Simulation summary

* the gas-phase reaction SeI2 + H2O → SeI(OH) + HI: transition-state theory on PBE0-D3(BJ) (remark: not checked against measurements; the barrier from the reactants' complex may be much higher) log10 of the pseudo-first-order rate constant in s⁻¹ at 100 Pa of co-reactant and 200 °C -10.4, log10 of the pseudo-first-order rate constant in s⁻¹ at 100 Pa of co-reactant and 300 °C -8.2, log10 of the pseudo-first-order rate constant in s⁻¹ at 100 Pa of co-reactant and 400 °C -6.6
* dissociation of adsorbed CH3CH2OH into adsorbed CH3CHOH and H on F-precovered Mo(110) (10.7 F atoms per nm²), 1.12 nm² cell: r2SCAN+rVV10//rev-vdW-DF2 (remark: the same calculation in rev-vdW-DF2 missed its lab check on clean surfaces' barriers; the layer rearranges into a higher form than its reference, and a lower one may exist; the layer has a lower arrangement that the search missed; the barrier may be too high, as the path starts above the reactants' lowest state) E_a,rev (from separately adsorbed products) 1.09 eV
* NTa (space group P-6m2), Cu interstitial (Cu_i): RPBE on r2SCAN geometries (remark: not checked against measurements) heat of solution of Cu from bulk copper 7.68 eV
* SiH3Cl on am-Al2O3 with a surface OH concentration of 7.2×10¹⁴ cm⁻², coverage 0.90 per nm², intact: r2SCAN+rVV10 (remark: not checked against measurements; one small patch, and a learned potential made the glass; the surface is metastable, as it has a lower form; a bond of the surface opens) adsorption energy E_ads (negative = exothermic) -1.06 eV
* a free-standing (111) film of 2 cation layers cut from monoclinic (P21/c) HfO2, with 4 × (O replaced by 2 F) on each face per 49 Å² cell: HSE06 on r2SCAN+rVV10 geometries (remark: not checked against measurements; it may have no barrier to the lower form; only metastable) γ_surf (mean of both faces, relative to the crystal and free HF and H2O at 0 K) -0.63 J m-2, energy above the monoclinic bulk (space group P21/c), with HF and H2O referenced to the free molecules at 0 K -478.4 meV per cation, substitution energy per O replaced with 2 F, relative to the clean slab, with HF as reactant and H2O as by-product (negative if exothermic) -1.479 eV, magnitude of the vacuum potential step across the slab 0.00 eV, IP − IP_bare (each from the bulk valence band edge and averaged over both faces) 2.98 eV
* O-covered fcc Ir(111), 12.7 O atoms nm⁻², random deposition followed by annealing, mean of 2 samples, 102 Å² surface cell: PBEsol + spin-orbit coupling + Boltzmann transport (remark: the same calculation in r2SCAN missed its lab check; some of the deposited atoms didn't stay) fraction of drift momentum lost in surface scattering, 1 - p (0 if specular) 0.896, dρ/d(1/t) per surface in the thick-film limit 5.58 μΩ cm nm
* a-SiO2 functionalized with OH at 4.1 groups/nm², Cl atom (in BCl2; bonded to B; one of 2 alike) of the adsorbed product of the step O-H* + BCl3 → O-BCl2* + HCl, coverage 0.69 per nm²: HSE06 ΔSCF on r2SCAN+rVV10 geometries (remark: its lab check passed, but had no case like this; one small patch, and a learned potential made the glass; the surface is metastable, as it has a lower form; the product may have lower forms) binding energy E_b of the chlorine 2p3/2 level with respect to the vacuum level of the surface without adsorbates (calibrated to one measured line) 206.15 eV
* amorphous InGaZnO4, In atom (bonded to 6 O; 2.80 Å from the defect) at interstitial H (charge -1; as a hydroxyl; nearest metals Zn at 2.4 Å, Ga at 2.7 Å, In at 2.8 Å, In at 2.9 Å and Zn at 3.3 Å): HSE06 on r2SCAN geometries (remark: such values missed their lab check, which had only other elements; a learned potential made the glass; metals trap two of the electrons, and in HSE06 such forms are almost never as stable as charge +1; includes a lasting rearrangement of the glass) C_Q (e²qQ/h) of ¹¹⁵In 160 MHz